missing O atom near the interface of a HfSiO4 film on Si(001), HfSiO4/Si(001) interface 1 (upper Si face), 4.0 Å into the a-HfSiO4, site coordinated by 2 Hf and 1 Si | HSE06 (remark: one site in one model; this method missed its lab check) | transition level above valence band of Si (+1/0): 0.93 eV | transition level below conduction band of Si (+1/0): 0.20 eV | transition level above valence band of amorphous HfSiO4 (+1/0): 3.79 eV | transition level below conduction band of amorphous HfSiO4 (+1/0): 2.11 eV